Computed values

## vacuum-separated HfO2 (001) slab containing 6 cation planes and constructed from the non-centrosymmetric orthorhombic structure (space group Pca2_1), polar axis c, in-plane lattice relaxed, with areas as cut, with 1 × (OH⁻ added on the positive face and H⁺ added on the negative face) per 26 Å² cell
r²SCAN+rVV10 results
remark: not checked against measurements
average bond length in cation layer 1 from the positive polar surface: 2.077 Å
average bond length in cation layer 2 from the positive polar surface: 2.132 Å
average bond length in cation layer 3 from the positive polar surface: 2.129 Å
average bond length in cation layer 4 from the positive polar surface: 2.129 Å
average bond length in cation layer 5 from the positive polar surface: 2.129 Å
average bond length in cation layer 6 from the positive polar surface: 2.094 Å

## vacuum-separated Hf0.5Zr0.5O2 (011) slab containing 8 cation planes and constructed from the non-centrosymmetric orthorhombic structure (space group Pca2_1), polar axis along c, alternating Hf and Zr planes, 3 H2O adsorbed per 37 Å² surface cell on each side
r²SCAN+rVV10 results
remark: not checked against measurements
average bond length in cation layer 1 from the positive polar surface: 2.125 Å
average bond length in cation layer 2 from the positive polar surface: 2.137 Å
average bond length in cation layer 3 from the positive polar surface: 2.129 Å
average bond length in cation layer 4 from the positive polar surface: 2.128 Å
average bond length in cation layer 5 from the positive polar surface: 2.122 Å
average bond length in cation layer 6 from the positive polar surface: 2.132 Å

## cubic-derived (Fm-3m) ZrO2 (110) film with 8 layers of metal ions and vacuum on both sides, H2O coverage of 2 per 36 Å² on each side
r²SCAN+rVV10 results
remark: not checked against measurements; the film left that phase as it relaxed, and what it became depends on the search
average bond distance in metal layer 1 counting inward from the surface (mean of top and bottom): 2.119 Å
average bond distance in metal layer 2 counting inward from the surface (mean of top and bottom): 2.135 Å
average bond distance in metal layer 3 counting inward from the surface (mean of top and bottom): 2.138 Å
average bond distance in metal layer 4 counting inward from the surface (mean of top and bottom): 2.139 Å